Within LAK on r2SCAN geometries, InAlP₂ (space group P-4m2) in which Cd replaces 3.12% of the In atoms (3.4×10²⁰ cm⁻³) (ordered alloy, neutral dopants in a periodic supercell, undoped r2SCAN lattice parameters, without SOC) (remark: the same calculation in HSE06 missed its lab check) is found to have a calculated energy gap change due to doping, between the band edges of host character of -0.048 eV.

Within DFT-r2SCAN, an O atom (bonded to 1 In and 3 Zn; 2.96 Å from the defect) at an O vacancy (charge +2; the missing O was bonded to 4 In; nearest metals In at 2.3 Å, In at 2.5 Å, In at 2.7 Å, In at 2.8 Å and Zn at 3.1 Å) in amorphous indium zinc oxide with an atomic In:Zn ratio of 1:1 (remark: such values missed their lab check; a learned potential made the glass; includes a lasting rearrangement of the glass) is found to have a C_Q(¹⁷O) of 2.39 MHz and an asymmetry parameter of the nuclear quadrupole interaction of 0.83.

Within r2SCAN ΔSCF on r2SCAN+rVV10 geometries, a surface O atom (bonded to H and 2 Al, and to Al of the adsorbate; donating 2 H bonds to O; 0.1 Å above the adsorbate-free surface's top heavy atom) beside the adsorbed product of the step O-AlEt2* + O3 → O-AlEt(CH2CH2-OOOH)* (earlier: AlEt3 monomer binds at O-H and loses Et as C2H6) on (0001)-oriented α-Al₂O₃ with its surface hydroxylated to 15.3 bridging OH per nm² (adsorbed at an areal density of 0.73/nm²) (remark: its lab check passed, but had no case like this; the product may have lower forms) is found to have an EB(O 1s) (adsorbate-free surface E_vac = 0, calibrated to one experimental line) of 535.88 eV, a ΔBE(O 1s) vs. the substrate peak of 1.64 eV, an initial-state contribution to the O 1s core-level shift relative to the substrate peak of 1.16 eV and an O 1s final-state shift vs. the substrate line of 0.48 eV.

Within PBEsol at r2SCAN's lattice, the F–Be complex (Fᵢ–Be_Ga) in GaN (charge -1, Cs symmetry, local vibrational mode: the highest of 7, shared by the defect's Be and F) is found to have a ν_harm of 802 cm⁻¹.

Within DFT-r2SCAN, Cd substituting for Ta (Cd_Ta) in Ta₄N₅ (space group I4/m) (remark: not checked against measurements) is found to have a dissolution energy of Cd with elemental bulk Cd and Ta as reference states of 4.47 eV.

Within r2SCAN ΔSCF on r2SCAN+rVV10 geometries, an Al atom (bonded to 2 C and Cl, and to F of the surface) of intact adsorbed AlMe2Cl on monoclinic HfO₂ (1̄11) surface after fluorination (18.3 × 10¹⁴ F atoms/cm²) (adsorbed at an areal density of 0.76/nm²) (remark: not checked against measurements; the surface is metastable, as it has a lower form; a bond of the surface opens) is found to have an Al 2p3/2 core-level shift with respect to Al bound to 2 C and Cl in gaseous dimethylaluminum chloride of -0.75 eV, an initial-state contribution to the Al 2p3/2 core-level shift relative to Al bonded to 2 C and Cl in gaseous AlMe2Cl of 0.27 eV and a ΔEFS(Al 2p3/2) vs. Al(2 C, Cl) in AlMe2Cl(g) of -1.02 eV.

A C atom (in C2H7GaN; bonded to 3 H and C) of the adsorbed product of the step O-GaEt2* + NH3 → O-GaEt(NH2)* + C2H6 (earlier: GaEt3 binds at O-H and loses Et as C2H6) on low-cristobalite SiO₂ (101) facet terminated by single silanols at 4.9/nm² (adsorbed at an areal density of 0.61/nm²) was studied in PBEsol ΔSCF on r2SCAN+rVV10 geometries (remark: not checked against measurements; the product may have lower forms), where its C 1s CLS (zero at C attached to 3 H and C in gas-phase Et3Ga) equals -0.04 eV.

Within PW6B95-D3(BJ)//ωB97X-D3(BJ), the gas-phase protolysis Ni(CH2CHCH2)Cp + PH3 → Ni(PH2)Cp + CH3CHCH2 (remark: the same calculation in ωB97M-V missed its lab check on activation energies) is found to have an enthalpy of activation at 298 K (triplet pathway, from separated reactants) of 109.9 kJ/mol.

Hf on Zr's site next to Mg on Zr's site in monoclinic ZrO2 (space group P21/c) (charge -1, spin 1/2, about C1 symmetry, nucleus: Zr with 7 O at 2.03 to 2.25 Å, 2.2 Å from the atom with the most spin) was studied in DD-PBE0 on HSE06 geometries (remark: this charge is never the stable one; the isotropic part lacks core polarization), where its ⁹¹Zr dipolar hyperfine term T (A∥ = a_iso + 2T) equals 0.63 MHz.

Within RPBE ΔSCF on r2SCAN+rVV10 geometries, a C atom (bonded to H, O and 2 C) of intact adsorbed iPrOH on clean (100) surface of copper (adsorbed at an areal density of 0.99/nm²) (remark: not checked against measurements) is found to have a core-level C 1s binding-energy shift (relative to C bonded to H, O and 2 C in gaseous iPrOH, after adding the adsorbate-free surface's work function) of -0.99 eV.

Within r2SCAN+rVV10, a single Mn adatom on bare CoSi2(111), ending in a Si-Co-Si trilayer (prior to any reaction with the substrate) (remark: this method missed its lab check) is found to have an Eb = E_slab + E_atom − E_slab+atom of 4.55 eV.

Within PBE0-D4//rev-vdW-DF2, gaseous Ga2(C11H23NO3)2(Me)2 in the saturated vapor over solid Ga2(C11H23NO3)2(Me)2 (C11H23NO3 has SMILES COCCN(CC(C)(C)[O-])CC(C)(C)[O-]) (molecular crystal, space group P-1, 1 formula unit per primitive cell, hypothetical packing copied from the Al analogue) (remark: the same calculation in rev-vdW-DF2 missed its lab check on differences between like compounds; melting and decomposition are ignored; this method overstates metal-organics' vapor pressures, on average over tenfold) is found to have a vapour-phase mole fraction at the temperature where the vapour pressure reaches 1 Torr of 0.98.

Within DFT-PBEsol, cubic zinc-blende AlN with 25% of the cations substituted by Mg and 25% by Hf (zero external stress, random alloy modelled by one Al₂₄Mg₁₂Hf₁₂N₄₈ SQS) (remark: not checked against measurements) is found to have an energy relative to the wurtzite-type (B4) structure of 161.9 meV per formula unit.

Within optB88-vdW//rev-vdW-DF2, MoOCl₄* → MoOCl₃* + Cl* on Mo(110) precovered with 10.7 O/nm² (surface cell area 1.12 nm²) (remark: this method puts whole depositions too far uphill; the layer rearranges into a higher form than its reference, and a lower one may exist; a pose with a barely broken bond is lower; an adsorbed state may be short-lived; it may split as it lands; a ligand has nearly left the adsorbed molecule; the layer has a lower arrangement that the search missed) is found to have an energy of reaction with all species adsorbed separately of -1.43 eV.

interstitial oxygen just below the aluminum-terminated (100) surface of NiAl (areal oxygen concentration 1.5 nm⁻², lowest-energy configuration with the atom 2.15–4.3 Å below the surface) was studied in rev-vdW-DF2, where its smallest of the three oxygen vibration frequencies in the rigid-lattice approximation equals 362 cm⁻¹, its median of the three oxygen vibration frequencies in the rigid-lattice approximation equals 400 cm⁻¹ and its largest of the three oxygen vibration frequencies in the rigid-lattice approximation equals 736 cm⁻¹.

An As interstitial defect (Asᵢ) in ZrSiO₄ (space group I4₁/amd) (μi = μi(pure element) for every species) was studied in r2SCAN with HSE06 band edges (remark: a lower state may be missing; an unsure finite-size correction; the guest may have taken a host atom's site; not checked against measurements), where its midgap formation energy equals 6.74 eV and its defect charge state q (EF at midgap) equals 3 e.

Within r2SCAN+rVV10 with HSE06 band edges, Au substituting for Sb (Au_Sb) in orthorhombic Sb₂Se₃ (space group Pnma) (4c site, 6-fold coordinated by selenium, average site–Se distance 2.95 Å) (remark: a further charge may be stable) is found to have a lowest stable charge state q of -2 e.

Within DD-PBE0 on HSE06 geometries, the Mg–Fe complex (Mg_Ga–Fe_Ga) in β-Ga₂O₃ (charge 0, spin 2, on the Ga site with 6 O at a mean 2.00 Å and the Ga site with 6 O at a mean 2.00 Å, about C1 symmetry, nucleus: Fe with 6 O at 1.79 to 2.10 Å, part of the defect and with the most spin) is found to have an atomic spin population (Voronoi partitioning) of 3.652 electrons.

Within DFT-r2SCAN, Cr substituting for B (Cr_B) in zinc blende BP (q = -1) is found to have a Cr off-centering distance d_off of 0.01 angstrom.

Within DFT-HSE06, a Si vacancy–H complex near the Si₃N₄/Si(001) interface (at a depth of 1.2 Å in the Si from interface 1) (remark: one site in one model; includes a wider rearrangement of the stack; its rebonding leaves an atom further out short of a bond; not checked against measurements) is found to have an energy gained on binding a free hydrogen atom when the Fermi level lies at the valence band maximum of silicon of 3.46 eV.

gaseous MgCpCl (name: chloro(cyclopentadienyl)magnesium) was studied in binary-encounter-Bethe (BEB) theory on Hartree-Fock orbitals with an ωB97M-V threshold (remark: not checked against measurements), where its incident electron energy at maximum ionization cross section equals 70 eV.

the F-doped (112̄4)[11̄00] symmetric tilt GB in hcp Ru (Γ = 1/0.65 atoms/nm²) was studied in DFT-r2SCAN (remark: not checked against measurements; the host has moments that may be an artifact), where its free surface segregation energy E_seg (bulk Ru substitutional reference, most stable site on either fracture surface, exothermic negative) equals -5.64 eV.

The reaction N-H* + N-Ga(NH2)2* → (N)2Ga(NH2)* + NH3 (condensation; following N-H* + GaMe3 → N-GaMe2* + CH4 and then N-GaMe2* + NH3 → N-GaMe(NH2)* + CH4 and then N-GaMe(NH2)* + NH3 → N-Ga(NH2)2* + CH4; the grafted Ga is bonded to one N and one NH2 of the surface) on AlN(101̄0) passivated with NH₂ on Al and H on N, one on each top-layer atom (0.93 nm² surface cell) was studied in RPBE//r2SCAN+rVV10 (remark: not checked against measurements), where its ΔE_rxn (separated products) equals 1.20 eV, its energy of reaction to the separated products, best of the sites examined equals 0.73 eV, its energy change of reaction up to the adsorbed products equals 0.40 eV and its product desorption energy equals 0.80 eV.

Within DD-PBE0 on HSE06 geometries, the Si–B complex (Si_Hf–B_Si) in hafnon (HfSiO₄) (charge -2, spin 1/2, about Cs symmetry, nucleus: Hf with 8 O at 2.10 to 2.32 Å, 3.34 Å from the atom with the most spin, mean of 2 alike) (remark: the isotropic part lacks core polarization) is found to have an isotropic hyperfine coupling constant of ¹⁷⁷Hf of -2.18 MHz and a ¹⁷⁷Hf dipolar HFC A_dip (A∥ = A_iso + 2A_dip) of -0.07 MHz.

Within DFT-r2SCAN, polar Pca2₁ HfO₂ with cation-site V and anion-site N fractions of 12.5% and 6.25% respectively (fully relaxed, one Hf₂₈V₄O₆₀N₄ special quasirandom structure (SQS), single-domain, x_1 along the long axis and x_3 along P, with P referenced to fluorite) (remark: not checked against measurements) is found to have a piezoelectric constant e33 of -2.00 C/m², a piezoelectric constant e31 of -3.01 C/m², a piezoelectric constant e32 of -1.31 C/m², a piezoelectric constant e15 of -0.56 C/m² and a piezoelectric constant e24 of 0.47 C/m².

the fragmentation of adsorbed SiCl₄ into adsorbed SiCl₃ and one chlorine adatom on the Si-terminated (112) face of tetragonal WSi₂ with silicon predeposited at an areal density of 14.5 atoms/nm² (surface cell area 1.24 nm²) was studied in harmonic transition-state theory on RPBE//rev-vdW-DF2 (remark: the search may have missed a lower arrangement of the layer; the saddle is mainly another motion than the bond's breaking), where its log10 of the reaction probability per gas-surface collision at 300 °C equals -11.7.

Within rev-vdW-DF2, the AlBr₂–I bond-breaking step AlBr₂I* → AlBr₂* + I* on Al-terminated D023-ZrAl₃(110) (remark: this method puts whole depositions too far uphill) is found to have an energy of reaction with all species adsorbed separately of -0.15 eV.

the gas-phase dissociative ionization e⁻ + V(NMe2)2 → V(NMe2) + NMe2⁺ (rearranged) + 2 e⁻ was studied in PBE0-D3(BJ)//ωB97X-D3(BJ) (remark: not checked against measurements), where its thermodynamic energy threshold E_thr at 0 K equals 8.96 eV.

Within PBEsol on r2SCAN geometries, diffusion of interstitial Cd in Ta₂AlC (space group P6₃/mmc) (remark: not checked against measurements) is found to have an activation energy for migration within the (001) plane of 0.08 eV, an Em (3D), upper bound of 11.20 eV and a formation energy of the highest transition state for Cd migration, referenced to bulk Cd of 3.10 eV.

Si substituting for Al at the Σ5 (310)[001] symmetric tilt grain boundary in θ-CuAl2 (2.2 at/nm² of solute) was studied in DFT-r2SCAN (remark: may include another fault beside the boundary), where its min. Si-Cu interatomic distance, d_min equals 2.46 angstrom, its min. Si-Al interatomic distance, d_min equals 2.54 angstrom, its Bader-analysis charge state of the silicon solute (negative = electrons gained) equals -1.38 e and its dilation normal to the GB plane relative to the clean GB equals -0.02 angstrom.

The reaction HF(g) → HF(surface, split or whole) on initially bare monoclinic WO3(001), after adsorbing 2.8 HF per nm² (1.08 nm² cell) was studied in r2SCAN+rVV10 (remark: not checked against measurements), where its integral reaction energy at this coverage, averaged from zero coverage equals -1.05 eV and its mean energy change of the reaction on going from 1.8 nm⁻² to this coverage equals -1.00 eV.

Within ωB97M-V//ωB97X-D3(BJ), gaseous NiH(dmamp) (name: (1-dimethylamino-2-methyl-2-propoxo)hydridonickel) (remark: spin-contaminated) is found to have a H 1s weight in the hole orbital created by vertical ionization of 30 %, a Ni 3d weight in the hole orbital created by vertical ionization of 28 %, a N 2p weight in the hole orbital created by vertical ionization of 16 %, a Ni 4s weight in the hole orbital created by vertical ionization of 15 % and a root-mean-square radius of the orbital emptied on vertical ionisation of 1.7 angstrom.